Calculated properties

orthorhombic Ru3Ta2W (space group Amm2) by r²SCAN -> volume 15.5 Å³ per atom
trigonal HgMg4O6Zn (space group P-3m1) by vdW-DF3-opt2 -> volume 10.3 Å³ per atom
NbMo5W2 (space group P-4m2) by PBEsol -> volume 15.9 Å³ per atom
orthorhombic CuIr2Mg3 (space group Cmmm) by PET-OMat-S (machine-learned potential) -> volume 15.2 Å³ per atom
monoclinic Br4CaCl4Sr3 (space group Cm) by r²SCAN -> volume 31.7 Å³ per atom
triclinic In4Pd3Pt5 (space group P-1) by HSEsol -> volume 16.1 Å³ per atom
tetragonal BiCa2K2Sb (space group P4mm) by r²SCAN -> volume 40.0 Å³ per atom
tetragonal CHN by r2SCAN+D3(BJ) (remark: doubtful: two programs disagree under rVV10) -> volume 12.8 Å³ per atom
tetragonal Bi3GaHf2 (space group P-4m2), (001) in-plane biaxial strain of -4.5% by PBEsol -> volume 22.1 Å³ per atom
cubic CoRuTa6 (space group Pm-3) by r2SCAN+rVV10 -> volume 16.4 Å³ per atom
orthorhombic AgAlLaZn2 (space group Imm2) by r²SCAN -> volume 20.5 Å³ per atom
rhombohedral As4Ga3In2Sb (space group R3m), (0001) in-plane biaxial strain of +2% by SG4 -> volume 26.7 Å³ per atom